Simulation summary

Cs3RbLi2P2 [Pm], +1.5% uniaxial strain along [100] by DFT-PBEsol => strain energy Es 0.183 meV per atom, uniaxial stress (+ tensile, − compressive) 0.112 GPa
Sn5S2Te3 [Cm], +1% biaxial strain in the (001) plane by DFT-r2SCAN => strain energy Es -5.430 meV per atom, avg. in-plane stress (+ = tension) 0.408 GPa
delafossite LaCuO2, +1% uniaxial strain along [11-20] by DFT-PBEsol => strain energy Es 0.595 meV per atom, uniaxial stress (+ tensile, − compressive) 1.196 GPa
Cs4TlCl5 [I4], +2.4% uniaxial strain along [100], other dimensions held by DFT-PBEsol => strain energy Es 1.996 meV per atom, uniaxial stress (+ tensile, − compressive) 0.647 GPa
ScHfTaO6 [P42nm], +4.5% uniaxial strain along [100] by DFT-PBEsol => strain energy Es 10.25 meV per atom, uniaxial stress (+ tensile, − compressive) 6.385 GPa
2H-SnS2, -1.6% biaxial strain in the (10-10) plane by r2SCAN+D3(BJ) => strain energy Es 3.306 meV per atom, avg. in-plane stress (+ = tension) -1.496 GPa
SnSb2Te4 [R-3m], -1.2% biaxial strain in the (0001) plane by BEEF-vdW => strain energy Es 1.932 meV per atom, avg. in-plane stress (+ = tension) -0.758 GPa
AlP [P42/mnm], -1.5% biaxial strain in the (100) plane by GFN1-xTB (tight binding) => strain energy Es 2.855 meV per atom, avg. in-plane stress (+ = tension) -1.378 GPa
HfZrSnSe6 [P312], -1.5% biaxial strain in the (0001) plane, other dimensions held by rVV10 => strain energy Es 4.648 meV per atom, avg. in-plane stress (+ = tension) -1.934 GPa
Bi2O2Se [I4/mmm], -0.5% uniaxial strain along [100] by GAM => strain energy Es 0.196 meV per atom, uniaxial stress (+ tensile, − compressive) -0.530 GPa
ordered CdS0.5Se0.25Te0.25 [R3m], +0.75% uniaxial strain along [1-100] by PET-OMAD-S (machine-learned potential) => strain energy Es 0.195 meV per atom, uniaxial stress (+ tensile, − compressive) 0.308 GPa
Mo2WRu3Ni6 [C2/m], -3.6% biaxial strain in the (001) plane by PET-OMat-S (machine-learned potential) => strain energy Es 55.75 meV per atom, avg. in-plane stress (+ = tension) -21.15 GPa
Sc3ZrCu2 [P4/mmm], +2.4% biaxial strain in the (001) plane by vdW-DF3-opt2 (remark: doubtful) => strain energy Es 8.366 meV per atom
InSnF5 [Immm], -0.75% biaxial strain in the (001) plane by DFT-r2SCAN => strain energy Es 0.760 meV per atom, avg. in-plane stress (+ = tension) -0.809 GPa
Mg3NSb [Pm-3m], +1.6% biaxial strain in the (001) plane, other dimensions held by SevenNet-0 (machine-learned potential) => strain energy Es 4.581 meV per atom, avg. in-plane stress (+ = tension) 2.637 GPa
half-Heusler TiPtGe [F-43m], +2% uniaxial strain along [001] by DFT-PBEsol => strain energy Es 2.330 meV per atom, uniaxial stress (+ tensile, − compressive) 2.259 GPa
BSeCl [Amm2], +1% uniaxial strain along [010] by r2SCAN+D3(BJ) => strain energy Es 0.109 meV per atom, uniaxial stress (+ tensile, − compressive) 0.141 GPa
post-perovskite MgGeO3 [Cmcm], +2% biaxial strain in the (010) plane by DFT-PBEsol => strain energy Es 9.773 meV per atom, avg. in-plane stress (+ = tension) 8.206 GPa
ordered Ba0.5Sr1.5Zn [P4mm], -1% uniaxial strain along [001] by SevenNet-0 (machine-learned potential) => strain energy Es 0.325 meV per atom, uniaxial stress (+ tensile, − compressive) -0.261 GPa
ordered TlCd0.5Zn0.5F3 [P4/mmm], +2.4% biaxial strain in the (001) plane by optB88-vdW => strain energy Es 8.057 meV per atom, avg. in-plane stress (+ = tension) 3.113 GPa
Hf2NbV5S12 [P1], +3.6% biaxial strain in the (001) plane by MACE-MPA-0 (machine-learned potential) => strain energy Es 12.61 meV per atom, avg. in-plane stress (+ = tension) 2.670 GPa
TeO3 [R-3c], -0.8% biaxial strain in the (10-10) plane by DFT-PBEsol => strain energy Es 1.258 meV per atom, avg. in-plane stress (+ = tension) -2.172 GPa
Cu3Au-type PtCu3, -1.2% biaxial strain in the (001) plane by MEAM (force field) => strain energy Es 1.627 meV per atom, avg. in-plane stress (+ = tension) -1.753 GPa
ordered Cs0.5K0.5Br0.5I0.5 [R3m], +1% uniaxial strain along [0001] by MS2 => strain energy Es 0.144 meV per atom, uniaxial stress (+ tensile, − compressive) 0.106 GPa